First-principles data

Compound; Space group; System; Method; Calculated minimum direct band gap [eV]
ordered Mg₀.₄Cd₀.₆S₀.₈Se₀.₂; Imm2, no. 44; constrained to the Mg₂Zn₃S₄Se lattice; HSE; 3.145